## reaction Ru(tmm)(CO)3* → Ru(tmm)(CO)2* + CO* on Al-terminated RuAl(100) precovered with 16.1 H per nm², 1.61 nm² cell, tmm: trimethylenemethane
RPBE//rev-vdW-DF2 results
activation barrier from the adsorbed reactant: 0.50 eV
energy of the transition state relative to the gas-phase reactant: 0.16 eV
energy of the transition state less that on the clean surface, both relative to the gas: -0.34 eV

## *MoO$_2$F$_2$ → *MoO$_2$F + *F on Mo(110) predosed with oxygen to 10.7 atoms nm⁻², periodic surface cell of 1.12 square nanometres
rev-vdW-DF2 results
remark: this method missed its lab check on clean surfaces' barriers; the layer rearranges into a higher form than its reference, and a lower one may exist; the layer has a lower arrangement that the search missed
activation barrier from the adsorbed reactant: 0.21 eV

## Al(acac)Cl2* → AlCl2* + acac* (acac = acetylacetonate) over the Al termination of NiAl(100), acac: acetylacetonate
rev-vdW-DF2 results
remark: this method missed its lab check; an adsorbate has partly split; DFT didn't follow the whole path
activation barrier from the adsorbed reactant: 0.89 eV

## reaction Rh(EtCp)(chd)* → Rh(chd)* + (EtCp)* on Rh(211), chd: 1,3-cyclohexadiene
optB88-vdW//rev-vdW-DF2 results
remark: the same calculation in rev-vdW-DF2 missed its lab check; an adsorbate's ring lies on the surface, and has nearly left its metal; DFT didn't follow the whole path; the saddle is mainly another motion than the bond's breaking
activation barrier from the adsorbed reactant: 0.09 eV

## reaction [CH3][N]1[SiH2]2[N]([CH3])[C]12[CH3]* → [CH3][N]1[SiH]2[N]([CH3])[C]12[CH3]* + H* on Ni/Si-terminated NiSi(010) (axes b < a < c)
RPBE//rev-vdW-DF2 results
remark: a bond is so stretched that an adsorbate may be little more than its pieces
activation barrier from the adsorbed reactant: 0.15 eV

## the reaction Al(CH3)Cl2* → Al(CH3)Cl* + Cl* on Co(0001)
rev-vdW-DF2 results
remark: this method missed its lab check; a bond is so stretched that an adsorbate may be little more than its pieces; further bonds break past the saddle
activation barrier from the adsorbed reactant: 0.01 eV

## decomposition of CH$_3$CH$_2$I* into CH$_3$CHI* and H* over Ir(111) with MeCp preadsorbed at 1.9 × 10¹⁴ cm⁻², periodic surface cell of 1.61 square nanometres
optB88-vdW//rev-vdW-DF2 results
remark: the same calculation in rev-vdW-DF2 missed its lab check on clean surfaces' barriers; the barrier may be too high, as the path starts above the reactants' lowest state
activation barrier from the adsorbed reactant: 1.16 eV
reverse activation barrier from the separately adsorbed products: 1.24 eV

## dissociation of adsorbed N$_2$H$_4$ into adsorbed NH$_2$NH and H on CH$_2$CHCHCH$_2$-precovered Ru(0001) (2.0 CH$_2$CHCHCH$_2$ per nm²), periodic surface cell of 1.02 square nanometres
r2SCAN+rVV10//rev-vdW-DF2 results
remark: the same calculation in rev-vdW-DF2 missed its lab check on clean surfaces' barriers
activation barrier from the adsorbed reactant: 0.79 eV
reverse activation barrier from the separately adsorbed products: 1.67 eV
energy of the transition state less that on the clean surface, both relative to the gas: 0.47 eV